DFT results

We ran r2SCAN+rVV10 on La/H co-substituted polar orthorhombic Hf<sub>0.5</sub>Zr<sub>0.5</sub>O<sub>2</sub>, La at 6.25% of the cation sublattice and H at 3.12% of the anion sublattice (zero pressure, one Hf<sub>15</sub>Zr<sub>15</sub>La<sub>2</sub>O<sub>62</sub>H<sub>2</sub> SQS) and found that its mean BEC of La is 4.18 e, its mean BEC of Hf is 5.23 e, its mean BEC of Zr is 5.29 e, its mean BEC of O is -2.65 e and its mean BEC of H is -0.95 e.
We ran r2SCAN+rVV10 on (La, V) co-doped monoclinic ZrO<sub>2</sub> (P21/c) with 9.38% La and 9.38% V on the cation sites (zero pressure, one Zr<sub>26</sub>La<sub>3</sub>V<sub>3</sub>O<sub>64</sub> SQS) and found that its mean BEC of La is 4.33 e, its mean BEC of Zr is 5.39 e, its mean BEC of V is 5.51 e and its mean BEC of O is -2.65 e.